{"formula": "NaReO₄ (sodium perrhenate)", "sg": "I4₁/amd", "xc": "PBE0", "calculated electronic band gap [eV]": 6.24}
{"formula": "GaS (gallium(II) sulfide)", "case": "ultrathin sheet, +6% uniaxial strain in its plane, at right angles to a shortest lattice vector", "xc": "PBE", "strain energy per atom [meV/atom]": 22.15, "in-plane uniaxial stress (+ tensile, − compressive) [N/m]": 4.102}
{"formula": "CdCl₂ (cadmium chloride)", "sg": "R-3m", "case": "+4.5% biaxial strain in the (0001) plane, other dimensions held", "xc": "PBE+D3(BJ)", "strain energy per atom [meV/atom]": 19.49, "mean biaxial stress (tension positive) [GPa]": 2.866}
{"formula": "Mg₄CI₄", "sg": "I4/mmm", "xc": "PBE", "calculated electronic band gap [eV]": 0.34}